First-principles data

Q: What does SG4 give for rhombohedral As2SiZn (space group R3m, No. 160) ((11-20) in-plane biaxial strain of +2%, no out-of-plane cell relaxation)?
A: The N(E) within ~0.2 eV of EF is 0.160 states/eV per atom, the Fermi velocity averaged over the Fermi surface is 4.326 10⁵ m/s, the strain energy is 8.026 meV atom⁻¹ and the mean biaxial stress (tension positive) is 2.897 GPa.

Q: What does PBEsol give for tetragonal CrRuVZr (space group P4mm, No. 99) (lattice fixed to that of TaZrCrRu)?
A: The N(E) within ~0.2 eV of EF is 0.795 states/eV per atom, the Fermi velocity averaged over the Fermi surface is 3.393 10⁵ m/s, the spin polarisation in the vicinity of the Fermi level is -20.55 % and the maximum local spin moment is 0.830 μ_B.